r²SCAN gives CaScPt$_2$ (P4/mmm) a volume of 19.3 Å³ per atom.
r²SCAN predicts that LiY$_3$Al$_2$ (P-3m1) has a volume of 24.3 Å³ per atom.
r²SCAN gives CdBeS$_2$ (Pna2$_1$) a volume of 19.1 Å³ per atom.
r²SCAN gives Ag$_2$HgGeTeS$_3$ (Cm) a volume of 25.0 Å³ per atom.